Within r²SCAN+rVV10, an unsupported (010) nanosheet comprising 6 cationic layers of orthorhombic Pca21-HfO2 (polarization along c, fluorine substituted for oxygen 2:1 on both surfaces, 1 O replaced per surface per 26 Å² cell) (remark: not checked against measurements) is found to have a γ_surf (mean of both faces, relative to the crystal and free HF and H2O at 0 K) of 0.63 J m-2, a relative energy (references: monoclinic P21/c bulk, free HF and free H2O, 0 K) of 218.3 meV per cation, a total energy of the corresponding bulk phase relative to the bulk m-phase (P21/c) of 44.8 meV per cation, a ΔE_rxn per O exchanged for 2 F (clean-slab reference, HF consumed, H2O formed, negative if favored) of -2.786 eV, a magnitude of the vacuum potential step across the slab of 0.01 eV and a ΔIP vs. bare film (bulk VBM reference, mean of both surfaces) of 1.24 eV.